## CsPbI3 (space group Pm-3m)
r²SCAN+D3(BJ) results
hole eff. mass (directional harmonic avg.): 0.137 m_0
VRH shear modulus G: 8.34 GPa
aggregate Young's modulus Y (VRH): 21.62 GPa
second-order elastic constant C11: 43.04 GPa
second-order elastic constant C12: 4.97 GPa